formula & theory & P-N bond distance to the departing ligand in the reactant complex [Å] & total WMBO to the leaving ligand & inverse compliance constant of the breaking bond [N/m] & q$_{Bader}$(leaving ligand) in the reactant [e] & electronic dissociation energy to unrelaxed fragments [kJ/mol] \\
\hline
gas-phase reaction PMe2(NCO) → PMe2 + NCO & PBE0-D3(BJ) & 1.717 & 0.82 & 311 & -0.78 & 390 \\